Computed values

Formula & Space group & Case & Theory & Result \\
\hline
SrAg2IrF8 & P2/m & lattice fixed to that of BaAg2IrF8 & optPBE-vdW & mean density of states in a window of roughly ±0.4 eV centred on E_F 0.493 states/eV per atom; electron spin polarization in an energy window around E_F -33.49 %; maximum local spin moment 0.570 Bohr magnetons \\
In2BiO5 & C2/c & - & r2SCAN & mean density of states in a window of roughly ±0.4 eV centred on E_F 0.256 states/eV per atom \\
Ba3Bi2N7 & I4/mmm & lattice fixed to that of Ba3Bi2O7 & mBEEF & mean density of states in a window of roughly ±0.4 eV centred on E_F 1.065 states/eV per atom \\
BaCaRh2O8 & C2 & - & SOGGA & mean density of states in a window of roughly ±0.4 eV centred on E_F 0.600 states/eV per atom; electron spin polarization in an energy window around E_F 29.57 %; maximum local spin moment 0.543 Bohr magnetons \\